{"compound": "diffusion of the pair of substitutional Co and a vacancy on Si sites along the (114)[1-10] symmetric tilt grain boundary in C11b MoSi2", "method": "RPBE", "remark": "not checked against measurements; may be too low, as the bulk's cell is small", "E_seg relative to the same defect in bulk MoSi2 (negative = bound) [eV]": -4.97}